Simulation summary

Q: What does r²SCAN give for CdSnO3 (Pnma)?
A: The O 2p electron count per atom (filled states) is 5.1 and the DOS-weighted average of E − E_VBM over occupied O 2p states is -2.04 eV.

Task: estimate the r2SCAN+rVV10 result for Ba2UAs3 (#12).
Answer: mean atoms-in-molecules (AIM) charge on Ba 1.31 e, mean atoms-in-molecules (AIM) charge on U 1.75 e and mean atoms-in-molecules (AIM) charge on As -1.46 e

Q: What does r2SCAN+U give for NiP3O9 (P212121)?
A: The mean atomic volume is 11.2 A^3/atom.

Q: What does r²SCAN give for MgZrRuIr (#216)?
A: The wavelength at the reflectance minimum is 520 nm and the reflectance at the dip minimum is 35 %.